DFT results

Q: What does r2SCAN give for the recoil ejection of H from the surface of fully H-terminated Si(111) surface dosed with a further 6.9 H atoms per nm² (kick along the outward normal to the H atom, which has 1 H-Si bond to the surface and is outermost, 1.15 nm² cell at 0 K) (remark: this method missed its lab check on differences between elements' cohesive energies)?
A: The frozen-atom removal energy (to take neutral H far away with every atom frozen) is 3.82 eV.

Task: estimate the PBEsol on r2SCAN geometries result for the recoil ejection of F from the surface of initially bare Ge(100), with buckled dimers (p(2×2)), then modified (added F: 12.5 per nm²) (kick along the outward normal to the F atom, which has 1 F-Ge bond to the surface and is outermost, 1.28 nm² cell at 0 K) (remark: the same calculation in r2SCAN missed its lab check on differences between elements' cohesive energies).
Answer: frozen-atom removal energy (to take neutral F far away with every atom frozen) 5.21 eV

Task: estimate the HSE06 on r2SCAN geometries result for the recoil ejection of HfF3 from the surface of initially clean a-HfO₂ carrying 15.1 HF per square nanometre (kick along the outward normal to the group HfF3 as a whole, which has 3 Hf-F bonds to the surface and whose Hf lies 1.54 Å below the highest atom, 1.19 nm² cell at 0 K) (remark: not checked against measurements; a learned potential made the glass).
Answer: frozen-atom removal energy (to take neutral HfF3 far away with every atom frozen) 11.22 eV

Q: What does RPBE on r2SCAN geometries give for the recoil ejection of N from the surface of β-Si3N4(0001) with 6.0 Si-H and 6.0 NH per nm² (kick along the outward normal to the N atom, which has 3 N-Si bonds to the surface and lies 1.01 Å below the highest atom, 1.50 nm² cell at 0 K) (remark: not checked against measurements)?
A: The frozen-atom removal energy (to take neutral N far away with every atom frozen) is 10.47 eV.

Q: What does r2SCAN give for the recoil ejection of Br from the surface of clean Al(111) + 1.2 Br/nm² (kick along the outward normal to the Br atom, which has 1 Br-Al bond to the surface and is outermost, 0.83 nm² cell at 0 K) (remark: this method missed its lab check on differences between elements' cohesive energies)?
A: The frozen-atom removal energy (to take neutral Br far away with every atom frozen) is 3.07 eV.

Task: estimate the PBEsol on r2SCAN geometries result for the recoil ejection of S from the surface of MoS₂ monolayer with 5.7 added O atoms/nm² (kick along the outward normal to the S atom, which has 2 S-Mo and 1 S-S bonds to the surface and lies 4.55 Å below the highest atom, 1.40 nm² cell at 0 K) (remark: not checked against measurements).
Answer: frozen-atom removal energy (to take neutral S far away with every atom frozen) 5.56 eV

Task: estimate the r2SCAN result for the recoil ejection of Cl from the surface of initially bare monoclinic ZrO2(-111), then modified (O replaced by 2 Cl: 0.8 per nm²) (kick along the outward normal to the Cl atom, which has 2 Cl-Zr bonds to the surface and lies 0.16 Å below the highest atom, 1.33 nm² cell at 0 K) (remark: not checked against measurements).
Answer: frozen-atom removal energy (to take neutral Cl far away with every atom frozen) 5.48 eV

Task: estimate the r2SCAN+rVV10 on r2SCAN geometries result for the recoil ejection of H from the surface of dimerized Si₀.₅Ge₀.₅(100) (2×1) with one H adsorbed on every dimer atom (kick 50° from the outward normal at a random open azimuth to the H atom, which has 1 H-Ge bond to the surface and is outermost, 1.22 nm² cell at 0 K) (remark: not checked against measurements).
Answer: frozen-atom removal energy (to take neutral H far away with every atom frozen) 3.18 eV